Calculated properties

r²SCAN+rVV10 gives the etch step (*Si)(*SiH)Si(OH)2 + HF(g) → (*Si)SiF(OH)2 + *SiH2 (HF breaking the Si-Si chain bond; once the site has reacted with 1 H2O) on Si(110), with one H on each top Si atom (1.25 nm² cell) a length of the new Si-F bond in the product of 1.64 Å and a length of the new Si-H bond in the product of 1.49 Å.